DFT results

[B3LYP-D4/C-PCM with 12 explicit outer waters] aqueous [Te(C4H4O6)(OH)2(H2O)2], octahedral, singlet, ligand bound by 1 alcohol O and 1 carboxyl O, protonated at alcohol O and carboxyl O; ligand, in any protonation state: L-tartrate: average tellurium–alcohol O bond length = 1.996 Å, average Te–O(carboxyl) bond length = 2.337 Å, average Te–OH bond length = 1.996 Å, average Te–OH₂ bond length = 2.704 Å, number of H-bonds donated by the solute to the outer waters = 6, total number of HBs accepted from the outer solvating waters = 5